With optB86b-vdW, we obtain for a parallel bilayer of MgCl2 on GaS midway between AbbA BcA and AbbA CaB stacking (sites lettered from the bottom, anions in capitals, strained to a common lattice) (remark: not checked against measurements) a stacking energy ΔE referenced to AbbA BcA of 10.68 meV per unit cell, an interlayer spacing d (between the facing atomic planes) of 3.235 Å and a change in electrostatic potential from the bottom vacuum to the top vacuum of 95.3 mV.